According to transition-state theory on optB88-vdW//r2SCAN+rVV10, the reaction CoCp2 → C10H9Co* + H* (by C-H scission; CoCp2 = bis(cyclopentadienyl)cobalt) at a full inhibitor layer of bis(dimethylamino)dimethylsilane (bound by SiMe2(NMe2)2 → SiC6H17N2* + ½ H2; 0.7 per nm²) on bare Co(0001) (1.47 nm² cell, gas at 10 Pa) (remark: not checked against measurements; assumes that the H is carried off; its electronic state is in doubt; with estimated vibrations) has a log10 of the net turnover frequency in s⁻¹ at 150 °C, neglecting competing reactions of 4.3, a log10 of the net turnover frequency in s⁻¹ at 250 °C, neglecting competing reactions of 4.2 and a log10 of the net turnover frequency in s⁻¹ at 350 °C, neglecting competing reactions of 4.2.